DFT results

crystal, space group, theory, shear modulus μ [GPa], Young's modulus [GPa]
orthorhombic Ba₃Bi₄, Fdd2, r2SCAN+rVV10, 12, 32
orthorhombic Zr₆O₁₁, Pmm2, DFT-r2SCAN, 58, 156
Be15VO16, P1, DFT-r2SCAN, 111, 284
cubic Zr₆Pd₇Al₁₆, Fm-3m, DFT-r2SCAN, 91, 225
hexagonal Nb₄SnC₃, P6₃/mmc, DFT-PBEsol, 117, 300
hexagonal ZrTiAl, P6₃/mmc, DFT-r2SCAN, 68, 170
tetragonal Nb₂B, I4/mcm, r2SCAN+rVV10, 159, 389
trigonal Sc₂Rh₃Ga, P-3m1, DFT-r2SCAN, 76, 197